Cl_Se + V_Se pair on opposite faces of a free-standing 2H-MoSe2 monolayer by HSE06 hybrid DFT (remark: such sites, shapes and spins missed their lab check) → net spin moment (charge +1) 0.0 μB, distance from the Cl atom to its nearest neighbour, Mo (charge +1) 2.40 Å, Bader charge of the Cl atom (charge +1) -0.56 e, distance from the Cl atom to its nearest neighbour, Mo (charge 0) 2.41 Å, Bader charge of the Cl atom (charge 0) -0.59 e, net spin moment (charge -1) 2 μB
ferroelectric orthorhombic HfO2, substitutional tungsten on the hafnium site (W(Hf)), net spin 0 μB at charge +2 and 1 μB at charge +1 by HSE06 hybrid DFT (remark: such barriers missed their lab check, and real ones can be far lower) → Marcus capture barrier (electron capture at charge +2) 1.15 eV, classical capture barrier from the configuration-coordinate curves (hole capture at charge +1) 1.24 eV, Marcus capture barrier (hole capture at charge +1) 1.05 eV
gas-phase protolysis Ir(EtCp)(CO)2 + HI → IrI(CO)2 + EtCpH, EtCpH: 1-ethylcyclopentadiene by ωB97X-D3(BJ) → reaction entropy at 298 K and 1 bar 48.2 J/(mol K), zero-point contribution to the reaction enthalpy 9.5 kJ/mol
bare non-crystalline Al2O3, F atom (in F5W; bonded to W; one of 3 alike) of reacted WF6 (split into F5W (on Al and O) and F (on Al)), coverage 0.90 per nm² by PBEsol ΔSCF on r²SCAN+rVV10 geometries (remark: its lab check passed, but had no case like this; one small patch, and a learned potential made the glass; other products may be lower; less sure, as electrons probably drifted into a level that the hole pulls down) → core-level F 1s binding energy (from the vacuum level of the adsorbate-free surface, calibrated to one measured line) 691.90 eV
wurtzite AlN in P63mc, Hf on Al's site next to Zn on Al's site, charge +1, spin 1/2, about Cs symmetry, nucleus: Al with 4 N at 1.87 to 1.90 Å, 1.9 Å from the atom with the most spin, mean of 2 alike by r²SCAN on HSE06 geometries → quadrupole coupling eQVzz/h of ²⁷Al 4.49 MHz, net spin on the atom (in its Voronoi cell) -0.003 electrons
zinc-blende InP, substitutional nitrogen on the phosphorus site next to antisite phosphorus on the indium sublattice (N(P)–P(In)), charge +1, spin 1/2, about C3v symmetry, nucleus: In with 4 P at 2.55 to 2.56 Å, 4.43 Å from the atom with the most spin, mean of 3 alike by DD-PBE0 on HSE06 geometries (remark: this charge is never the stable one) → net spin on the atom (in its Voronoi cell) -0.001 electrons
oxygen on the arsenic site near the Al2O3/In0.5Ga0.5As(001) interface (As-terminated In0.5Ga0.5As), 7.3 Å into the In0.5Ga0.5As from interface 1, the upper As-terminated (001) face of In0.5Ga0.5As against Al2O3, at a site bonded to 2 Ga + 2 In by HSE06 hybrid DFT (remark: one site in one model; shallow levels aren't counted) → stable charge across the gap of In0.5Ga0.5As 1 e
a-Ni72Al18N10, melt-quenched, begun with parallel moments by DFT (PBEsol) (remark: a learned potential made the glass) → density of states at the Fermi level 0.78 states/(eV atom)